First-principles data

We ran DFT-HSE06 on NaTl2VS4 in #121 and found that its calculated energy gap is 2.51 eV.

When Pr3MgBi5 in #193 (compare: mixture) is calculated with RPBE (remark: 4f levels left out), the RPBE equilibrium volume is 31.44 Å3/atom and the RPBE formation energy is -0.622 eV/atom.

We ran DFT-PBE on NiAs-type ScTe and found that its calculated energy gap is 0.00 eV.

We ran DFT-PBE on CuBe3 in #156 and found that its mean atomic volume is 8.8 Å3/atom.

When MgAu2O4 in #88 is calculated with DFT-HSE06, the calculated energy gap is 2.94 eV.

We ran DFT-r2SCAN on LaRu2AsP in P4/nmm and found that its modulus of elasticity in shear is 59 GPa and its Young's modulus of elasticity is 152 GPa.

When Sc2Fe2C3 in #12 is calculated with DFT-r2SCAN, the mean atomic volume is 11.5 Å3/atom.

When terlinguaite (Hg2OCl) is calculated with r2SCAN+rVV10, the modulus of elasticity in shear is 18 GPa and the Young's modulus of elasticity is 50 GPa.

We ran DFT-r2SCAN on NH4PCl4 in #12 and found that its formation enthalpy is -0.68 eV/atom.

When SrMnAsF in #129 (transition: Néel) is calculated with r2SCAN fit to orders, mean field, the Néel temperature in the mean-field approximation from a fit to the energies of magnetic configurations is 1457 K.

We ran r2SCAN+U on HgFeF5 in #71 and found that its density is 5.50 g/cc and its E_hull (compound itself excluded from the hull) is 36 meV atom⁻¹.

We ran DFT-r2SCAN on B2 TiOs in #221 and found that its modulus of elasticity in shear is 147 GPa and its Young's modulus of elasticity is 372 GPa.